Crystal & Space group & Case & experiment & Functional & Result \\
\hline
ZnMnCrTe3 & Pm & - & - & r2SCAN+rVV10 & volume 25.4 Å³ per atom \\
YPt3In & P-31c & - & - & r2SCAN & formation energy -0.81 eV per atom \\
orthorhombic CaAgSb & Pnma & - & - & r2SCAN+rVV10 & density 6.08 g/cm³; energy above competing phases 8 meV/atom; cohesive energy 3.52 eV/atom \\
tetragonal AgInS$_2$ & - & - & - & r2SCAN & net magnetic moment 0.00 μB per atom \\
AlCrSe3 & C2/m & - & - & the learned potential PET-OMATPES, at its own relaxed structure and not DFT's & volume in a learned potential, at its own relaxed structure 21.91 Å³ per atom; formation energy in a learned potential, at its own relaxed structures -0.923 eV per atom; energy above rivals in a learned potential, at its own relaxed structures 83 meV per atom \\
ZrNbWN5 & Pnma & - & - & r2SCAN & volume 13.2 Å³ per atom \\
orthorhombic VCr$_2$C$_2$ & Cmcm & - & - & r2SCAN & formation energy -0.17 eV per atom \\
bcc Re & - & - & Re (phase not stated): band gap 0 eV (a metal, no gap) & r2SCAN & calculated band gap 0.00 eV \\
triclinic Ti$_2$TaS$_5$ & P$\bar{1}$ & - & - & r2SCAN+rVV10 & net magnetic moment 0.00 μB per atom \\
monoclinic CoPt$_2$IrTe$_6$ & P2/m & without spin polarization & - & r2SCAN+rVV10 & formation energy -0.29 eV per atom \\
tetragonal MgCd$_2$ZnTe$_4$ & I$\bar{4}$ & light: lamp, lifetime: 1, gap: HSE06, bands: semilocal & - & HSE06, with r2SCAN's spin-orbit correction & calculated band gap in the cell 1.82 eV \\
cubic ordered In$_{0.25}$Ga$_{0.75}$Sb & P$\bar{4}$3m & - & In0.25Ga0.75Sb (alloy, F-43m): band gap 0.5 eV (polycrystal, 300 K, electrical and optical) & r2SCAN+rVV10 & calculated band gap 0.00 eV \\
hexagonal Ti$_3$V$_2$N$_5$ & P6$_3$/mmc & - & - & PBEsol & bulk modulus 318 GPa \\
NaHgP & P63/mmc & (11-24) surface & - & r2SCAN & surface energy 0.41 J/m² \\
RuO4 & I-43m & - & - & r2SCAN+rVV10 & volume 16.4 Å³ per atom \\
trigonal ordered GaSe$_{0.75}$S$_{0.25}$ & P3m1 & - & - & r2SCAN+rVV10 & bulk modulus 33 GPa \\